Simulation summary

HfO2/nitrided-SiO2 gate stack on Si(001), O atom (bonded to 2 Si at 1.66 to 1.87 Å with an angle of 118°; 2.8 Å from the defect's centre; 1.3 Å into the amorphous SiO2 from the Si/SiO2 interface at the channel's upper face) at a Si dangling bond (backed by three Si) (charge -1; 0.5 Å into the Si from the Si/SiO2 interface at the channel's upper face) in a stack; PBEsol ΔSCF on HSE06 geometries (remark: atoms' shifts narrowly missed their lab check; one small model of the interface); core-level O 1s binding-energy shift (relative to the same atom without the defect): -1.69 eV; initial-state part of the O 1s shift (relative to the same atom without the defect): -1.23 eV; final-state (screening) part of the O 1s shift (relative to the same atom without the defect): -0.46 eV
amorphous oxide with a metal composition of In:Ga:Zn = 2:3:1, O atom (neighbours Ga at 1.88 Å (which has 5 O), Ga at 1.89 Å (4 O), Zn at 2.10 Å (4 O), Zn at 2.12 Å (6 O)), defect-free, quenched sample 1; r2SCAN ΔSCF (remark: not checked against measurements; a learned potential made the glass); core-level O 1s binding-energy shift (relative to its element's mean in the defect-free film): -0.09 eV
(0001) surface of ruthenium with every fcc hollow occupied by one hydrogen atom, O atom (bonded to O, and to Ru of the surface; one of 2 alike) of intact adsorbed O3, coverage 0.99 per nm²; RPBE ΔSCF on r2SCAN+rVV10 geometries (remark: not checked against measurements; at best metastable, as a reacted form is lower; a bond of the surface opens); core-level O 1s binding-energy shift (relative to O bonded to O in gaseous O3, after adding the adsorbate-free surface's work function): -6.30 eV
monoclinic InGaZnO4 (P2/m), Sc replacing Ga, Ga and Zn ordered in rows, charge 0, atom: O with 1 Ga at 1.87 Å, 2 Zn at 1.97 to 2.33 Å and 1 Sc at 2.01 Å, 2.0 Å from the defect; PBEsol ΔSCF on r2SCAN geometries (remark: such values missed their lab check); core-level O 1s binding-energy shift (relative to the same site in the perfect crystal): -0.25 eV; core-level O 1s binding-energy shift (relative to the mean over O's sites in the perfect crystal): 0.01 eV
clean Mo(110), O atom (bonded to C, and to Mo of the surface; accepting an H bond from O) of intact adsorbed acetylacetone (enol), coverage 0.89 per nm²; PBEsol ΔSCF on r2SCAN+rVV10 geometries (remark: not checked against measurements); core-level O 1s binding-energy shift (relative to O bonded to C in gaseous Hacac, after adding the adsorbate-free surface's work function): -1.25 eV
bare NiSi(010), in the setting Pnma, whose b is the shortest axis, O atom (bonded to C; one of 2 alike) of intact adsorbed CoCp(CO)2, coverage 0.89 per nm²; RPBE ΔSCF on r2SCAN+rVV10 geometries (remark: not checked against measurements; the thin slab distorts; the surface is metastable, as it has a lower form; partly dissociated, with a bond stretched by over 18%; a bond of the surface opens); core-level O 1s binding-energy shift (relative to O bonded to C in gaseous CoCp(CO)2, after adding the adsorbate-free surface's work function): -2.96 eV
a-Ga-Zn-O (cation ratio Ga:Zn = 2:1), O atom (of those within 4 Å) whose 1s level changes most at an O vacancy (charge +2); HSE06 ΔSCF on r2SCAN geometries (remark: not checked against measurements; a learned potential made the glass; without the cell's charged background, about 0.2 eV higher per unit of positive charge; some sites include a lasting rearrangement of the glass); core-level O 1s binding-energy shift (relative to its element's mean in the defect-free film, mean over 6 sites): 0.36 eV; core-level O 1s binding-energy shift (relative to its element's mean in the defect-free film, lowest of 6 sites): 0.01 eV; core-level O 1s binding-energy shift (relative to its element's mean in the defect-free film, highest of 6 sites): 1.12 eV
clean (001) face of TiSi2 in the C54 structure, O atom (bonded to C, and to Si and Ti of the surface) of intact adsorbed acetone, coverage 0.64 per nm²; RPBE ΔSCF on r2SCAN+rVV10 geometries (remark: not checked against measurements; the thin slab distorts; the surface is metastable, as it has a lower form); core-level O 1s binding-energy shift (relative to O bonded to C in gaseous acetone, after adding the adsorbate-free surface's work function): -2.38 eV
amorphous Al2O3 on SnO(001), mean line of the regular O atoms inside the amorphous Al2O3 in a stack; HSE06 ΔSCF on HSE06+D3(BJ) geometries (remark: one small model of the interface; includes this model's interface dipole); core-level O 1s binding-energy shift (relative to the mean line inside the SnO): 1.42 eV
bixbyite In2O3 (Ia-3), Cd on In's site, charge -1, on the In site with 6 O at 2.13 to 2.23 Å, atom: O with 3 In at 2.11 to 2.17 Å and 1 Cd at 2.35 Å, 2.3 Å from the defect; HSE06 ΔSCF on r2SCAN geometries (remark: such values missed their lab check); core-level O 1s binding-energy shift (relative to the perfect crystal): -0.67 eV
Al2O3 on Al0.25Ga0.75N(0001), O atom (bonded to 3 Al at 1.79 to 2.02 Å; 2.0 Å from the defect's centre; 4.1 Å into the amorphous Al2O3 from the interface at the Ga face (0001) of Al0.25Ga0.75N) at an O vacancy (charge 0; 4.8 Å into the amorphous Al2O3 from the interface at the Ga face (0001) of Al0.25Ga0.75N) in a stack; r2SCAN ΔSCF on HSE06 geometries (remark: atoms' shifts narrowly missed their lab check; one small model of the interface; the glass has partly ordered; atoms move off their sites); core-level O 1s binding-energy shift (relative to the same atom without the defect): 0.65 eV
a-In-Ga-O (cation ratio In:Ga = 1:5), O atom (of those within 4 Å) whose 1s level changes most at an O vacancy (charge 0); LAK ΔSCF on r2SCAN geometries (remark: not checked against measurements; a learned potential made the glass; some sites include a lasting rearrangement of the glass); core-level O 1s binding-energy shift (relative to its element's mean in the defect-free film, mean over 8 sites): 0.09 eV; core-level O 1s binding-energy shift (relative to its element's mean in the defect-free film, lowest of 8 sites): -0.62 eV; core-level O 1s binding-energy shift (relative to its element's mean in the defect-free film, highest of 8 sites): 0.66 eV; scatter (1σ) of the core-level O 1s binding-energy shift (over 8 sites): 0.49 eV; core-level O 1s binding-energy shift (relative to its element's mean in the defect-free film, mean over the 4 sites where it's bonded to 3 Ga): 0.36 eV; core-level O 1s binding-energy shift (relative to its element's mean in the defect-free film, mean over the 3 sites where it's bonded to 1 In and 2 Ga): -0.06 eV
non-crystalline SiO2 carrying 4.1 Si-CH3 terminations per nm² of surface, O atom (in a molecule with no bond to the surface; bonded to C) of intact adsorbed benzaldehyde, coverage 0.69 per nm²; r2SCAN ΔSCF on r2SCAN+rVV10 geometries (remark: not checked against measurements; one small patch, and a learned potential made the glass; at best metastable, as a reacted form is lower); core-level O 1s binding-energy shift (relative to O bonded to C in gaseous benzaldehyde): -1.10 eV; initial-state part of the O 1s shift (relative to O bonded to C in gaseous benzaldehyde): -0.13 eV; final-state (screening) part of the O 1s shift (relative to O bonded to C in gaseous benzaldehyde): -0.97 eV
α-GaN, Al replacing Ga complexed with O replacing N, charge +1, atom: O with 1 Al at 1.90 Å and 3 Ga at 2.06 to 2.08 Å, part of the defect; r2SCAN ΔSCF (remark: such values missed their lab check); core-level O 1s binding-energy shift (relative to O on N's site at charge +1): 0.13 eV; initial-state part of the O 1s shift (relative to O on N's site at charge +1): -0.01 eV; final-state (screening) part of the O 1s shift (relative to O on N's site at charge +1): 0.14 eV
amorphous In-Ga-Zn oxide (In:Ga:Zn = 2:2:1), hydroxyl's O at interstitial H (charge +1); LAK ΔSCF on r2SCAN geometries (remark: a learned potential made the glass; without the cell's charged background, about 0.2 eV higher per unit of positive charge; some sites include a lasting rearrangement of the glass); core-level O 1s binding-energy shift (relative to its element's mean in the defect-free film, mean over the 4 sites where it's bonded to 2 In and 1 Zn): 1.23 eV; core-level O 1s binding-energy shift (relative to its element's mean in the defect-free film, mean over the 3 sites where it's bonded to 3 In): 1.46 eV; core-level O 1s binding-energy shift (relative to its element's mean in the defect-free film, mean over the 5 sites where it's bonded to 1 In and 1 Ga): 1.30 eV; core-level O 1s binding-energy shift (relative to its element's mean in the defect-free film, mean over the 4 sites where it's bonded to 1 In, 1 Ga and 1 Zn): 1.97 eV; core-level O 1s binding-energy shift (relative to its element's mean in the defect-free film, mean over the 3 sites where it's bonded to 1 In and 1 Zn): 1.23 eV
m-phase HfO2(010) film between TiN(001) contacts with 3.7 added oxygen atoms per square nanometer, O atom (bonded to 3 Hf at 2.02 to 2.16 Å; 2.7 Å from the defect's centre; 4.4 Å into the monoclinic HfO2(010) from the electrode's outer plane) at C on O's site (2.2 Å into the monoclinic HfO2(010) from the electrode's outer plane) in a stack; PBEsol ΔSCF on r2SCAN geometries (remark: atoms' shifts narrowly missed their lab check; one small model of the interface; the shift's zero is unsure by a few tenths of an eV); core-level O 1s binding-energy shift (relative to the mean line 3 to 5.5 Å from the metal in the monoclinic HfO2(010) without the defect): -0.58 eV; initial-state part of the O 1s shift (relative to the mean line 3 to 5.5 Å from the metal in the monoclinic HfO2(010) without the defect): -0.41 eV; final-state (screening) part of the O 1s shift (relative to the mean line 3 to 5.5 Å from the metal in the monoclinic HfO2(010) without the defect): -0.17 eV
amorphous Al2O3 on amorphous Si3N4, O atom (bonded to 3 Al at 1.78 to 1.82 Å; 0.4 Å into the amorphous Al2O3 from the interface) in a stack; r2SCAN ΔSCF on HSE06 geometries (remark: atoms' shifts narrowly missed their lab check; one small model of the interface); core-level O 1s binding-energy shift (relative to the mean line inside the amorphous Al2O3): -0.22 eV
amorphous Al2O3 on amorphous InGaZn4O7, O atom (bonded to 2 Al at 1.79 to 1.89 Å and 1 Zn at 1.90 Å; 2.9 Å from the defect's centre; 0.1 Å into the amorphous InGaZn4O7 from the interface) at C on O's site with added H (charge +3; 1.8 Å into the amorphous InGaZn4O7 from the interface) in a stack; PBEsol ΔSCF on HSE06 geometries (remark: atoms' shifts narrowly missed their lab check; one small model of the interface; includes a wider rearrangement of the stack; a lower structure may be missing); core-level O 1s binding-energy shift (relative to the same atom without the defect): 0.18 eV; initial-state part of the O 1s shift (relative to the same atom without the defect): 0.42 eV; final-state (screening) part of the O 1s shift (relative to the same atom without the defect): -0.24 eV
Al2O3/SiO2 on Si(001), O atom (bonded to 2 Si at 1.59 to 1.61 Å with an angle of 148°; 1.6 Å into the amorphous SiO2 from the Si/SiO2 interface at the channel's lower face) in a stack; PBEsol ΔSCF on HSE06 geometries (remark: atoms' shifts narrowly missed their lab check; one small model of the interface); core-level O 1s binding-energy shift (relative to the mean line inside the amorphous SiO2 on the channel's upper face): -0.49 eV; initial-state part of the O 1s shift (relative to the mean line inside the amorphous SiO2 on the channel's upper face): -0.41 eV; final-state (screening) part of the O 1s shift (relative to the mean line inside the amorphous SiO2 on the channel's upper face): -0.08 eV
Si0.5Ge0.5(100), with OH on each dimer's Si and H on its Ge, on alternate sides of the row, O atom (in CO2; bonded to C; accepting an H bond from O) of reacted CO2 (inserted into a surface Ge-Si bond), coverage 0.82 per nm²; r2SCAN ΔSCF on r2SCAN+rVV10 geometries (remark: not checked against measurements; one random arrangement of the alloy; other products may be lower; less sure, as electrons probably drifted into a level that the hole pulls down); core-level O 1s binding-energy shift (relative to O bonded to C in gaseous CO2): -5.53 eV; final-state (screening) part of the O 1s shift (relative to O bonded to C in gaseous CO2): -3.53 eV
amorphous InGa3Zn2O8 with an amorphous HfO2 overlayer, mean line of the regular O atoms inside the amorphous HfO2 in a stack; HSE06 ΔSCF (remark: one small model of the interface; includes this model's interface dipole); core-level O 1s binding-energy shift (relative to the mean line inside the amorphous InGa3Zn2O8): -0.86 eV
OH-terminated amorphous HfO2 (6.7 OH nm⁻²), O atom (bonded to C, and to Hf of the surface) of intact adsorbed EtCOOH, coverage 0.84 per nm²; HSE06 ΔSCF on r2SCAN+rVV10 geometries (remark: not checked against measurements; one small patch, and a learned potential made the glass); core-level O 1s binding-energy shift (relative to O bonded to C in gaseous EtCOOH): -0.73 eV
amorphous oxide with a metal composition of In:Ga:Zn = 5:1:6, O atom (neighbours Ga at 1.86 Å (which has 4 O), Zn at 1.99 Å (4 O), Zn at 1.99 Å (4 O), In at 2.24 Å (6 O)), defect-free, quenched sample 3; LAK ΔSCF on r2SCAN geometries (remark: not checked against measurements; a learned potential made the glass); core-level O 1s binding-energy shift (relative to its element's mean in the defect-free film): 0.22 eV
(111) face of TiN with a full O adlayer, one-third H-capped, occupying the positions of the missing next N layer, O atom (in HO2; bonded to O, and to Ti of the surface) of reacted O2 (turned into HO2 (with H from the slab, on Ti)), coverage 1.08 per nm²; PBEsol ΔSCF on r2SCAN+rVV10 geometries (remark: not checked against measurements; an idealized termination; other products may be lower); core-level O 1s binding-energy shift (relative to O bonded to 2 H in gaseous H2O, after adding the adsorbate-free surface's work function): -4.59 eV